Calculated properties

Within MS-PBEl, Nb4V3MoCr16 (P-43m) (remark: doubtful: it includes the strain energy of another functional's geometry) is found to have an enthalpy of mixing ΔH_mix from the F-43m end members NbVCr4 and NbMoCr4 of 0.082 meV per atom.